{"formula": "ordered CdS₀.₅Se₀.₅", "sg": "#156", "case": "P3m1 chemical order, 17% hetero-pairs", "xc": "RPBE+D3", "remark": "doubtful: it includes the strain energy of another functional's geometry", "E_rel (reference: P3m1 ordering, 33% unlike pairs) [meV atom⁻¹]": -0.650}